Simulation summary

Sr₂AlGeP(010) (space group P2₁/m, monoclinic), 4.2 Å film by GGA-PBEsol => electron affinity χ 2.08 eV
ScZr₂Rh₄Zn(112̄0) (space group R3̄m, rhombohedral), 11.2 Å film by vdW-DF-cx => calculated electronic band gap 0.00 eV
Ti₈CoIr₇Rh₈ (space group P2, monoclinic) by MACE-MPA-0 (machine-learned potential) => cell volume per atom 14.5 Å³/atom
ordered In₀.₅Al₀.₅N (space group Pmn2₁, orthorhombic), neutral N-site vacancy (site 3 of 4), 32-atom cell by r²SCAN => mean outward relaxation of the nearest neighbours around the defect 0.024 Å, max. displacement of host atoms 0.244 Å
KNaTl2O2 (space group Cm) by GGA-PBEsol => lowest zone-center optical phonon frequency (negative if imaginary) 52.52 cm^-1
Cu₂Sn₃(0001) (space group P6₃/mmc, hexagonal), 12.6 Å film by HSE => WF 4.24 eV
ScTaCo₂Bi₂(010) (space group Pmn2₁, orthorhombic), 8.6 Å film by r2SCAN+rVV10 => electron affinity χ 4.14 eV
Ta2WRu (space group Fm-3m), neutral W vacancy, 32-atom cell, from the pure elements by r²SCAN => E_form 1.89 eV